- low-cristobalite SiO2(101) (single-silanol coverage: 4.9 nm⁻²), band of the bend of CH bonded to two C and Hf (mixed with the Si-O stretch of OH bonded to Si; the 5th highest in wavenumber of 6 such; 5 modes per cell) at the reacting site after the step O-H* + HfCp2Cl2 → O-Hf(C5H5)2Cl* + HCl, 1.6 nm² cell: DFT-PBEsol (remark: such values missed their lab check in r2SCAN+rVV10; the product may have lower forms) intensity-weighted harmonic frequency ΣI_iω_i/ΣI_i 905 1/cm